DFT results

We ran HSE06 on r²SCAN geometries on an O atom (bonded to 1 In and 3 Zn; 3.98 Å from the defect) at an O vacancy holding one H (charge -1; as H on metal; the missing O was bonded to 2 In, 1 Ga and 1 Zn; nearest metals In at 1.9 Å, Ga at 1.9 Å, Zn at 2.0 Å, In at 2.7 Å and Ga at 3.6 Å) in melt-quenched amorphous InGaZnO4 (quench rate 270 K/ps) (remark: such values missed their lab check; a learned potential made the glass; it may ionize in a larger cell; metals trap two of the electrons, and in HSE06 such forms are almost never as stable as charge +1) and found that its electric quadrupole coupling constant C_Q of the O-17 nucleus is -2.83 MHz.